Within DFT-r2SCAN, Ru substituting for Ir in Ca2Ir2GaAl (C2/c) (1 in 8) is found to have a unit-cell edge length a of 8.360 Å, a lattice parameter b of 13.89 Å, a length of lattice vector c of 5.912 Å, an average nearest-neighbor distance at the 4-coordinate dopant site of 2.490 Å and a volumetric strain based on volume per atom of -0.128 %.

A cadmium dopant on a thallium site (CdTl) in TlSnBr<sub>3</sub> (R3c, no. 161) (1 of 6 replaced) was studied in DFT-PBEsol, where its unit-cell edge length a equals 7.658 Å, its length of lattice vector c equals 20.93 Å, its average nearest-neighbor distance at the 6-coordinate dopant site equals 2.856 Å and its volumetric strain based on volume per atom equals -1.746 %.

defect chalcopyrite HgAl<sub>2</sub>S<sub>4</sub> was studied in DFT-r2SCAN, where its unit-cell edge length a equals 5.581 Å and its length of lattice vector c equals 10.23 Å. When it is measured, a = 5.488, c = 10.26 Å (defect chalcopyrite, 298 K).

Within DFT-r2SCAN, a cobalt dopant on a copper site (CoCu) (next to 3 Au, 5 In and 6 Ni) in Ni<sub>5</sub>AuCu<sub>2</sub>In<sub>4</sub> (P3m1, no. 156) (1 of 6 replaced) is found to have a unit-cell edge length a of 4.271 Å, a length of lattice vector c of 11.07 Å, an average nearest-neighbor distance at the 14-coordinate dopant site of 2.853 Å and a volumetric strain based on volume per atom of -0.100 %.

Mg<sub>2</sub>PtPd<sub>3</sub> (Cmmm, no. 65) was studied in DFT-r2SCAN, where its unit-cell edge length a equals 4.015 Å, its lattice parameter b equals 12.21 Å, its length of lattice vector c equals 3.775 Å, its ρ equals 10.10 g/cm^3, its mean nearest-neighbour distance equals 2.721 Å and its minimum distance between any two atoms equals 2.683 Å.

Within DFT-r2SCAN, Co substituting for Ru in YRuGa5 (P4/mmm) (1 in 4) is found to have a unit-cell edge length a of 4.259 Å, a length of lattice vector c of 6.851 Å, an average nearest-neighbor distance at the 8-coordinate dopant site of 2.453 Å and a volumetric strain based on volume per atom of -1.424 %.

Within DFT-r2SCAN, a selenium dopant on a silicon site (SeSi) in B20 RuSi (1 of 16 replaced) is found to have a unit-cell edge length a of 4.728 Å, an average nearest-neighbor distance at the 13-coordinate dopant site of 2.780 Å and a volumetric strain based on volume per atom of 1.467 %.

Mg<sub>6</sub>AlO<sub>8</sub> (Fm-3m, no. 225) was studied in DFT-r2SCAN, where its unit-cell edge length a equals 8.352 Å.